We ran DFT (r2SCAN) on Ta8Al in I4/mmm and found that its average volume per atom is 18 A^3/atom. When Tl8USe6 in R-3 is calculated with r2SCAN+rVV10, the average volume per atom is 32 A^3/atom.